Calculated properties

- vitreous Nb2O5, reaction Nb-O + NH3 → Nb-NH2 + H-O of one molecule with one Nb-O bond, at one 1.84 Å bond picked for a low transition state, with the attacked Nb bonded to 5 O, and the leaving O to 2 Nb at an angle of 132° to the bond: PBE0-D3(BJ) on r2SCAN+rVV10 geometries (remark: not checked against measurements; a learned potential made the glass; other bonds change too; the search is unsure in glasses with a metal) energy of the molecule beside the bond before it reacts (relative to the free gas and the empty glass) -1.45 eV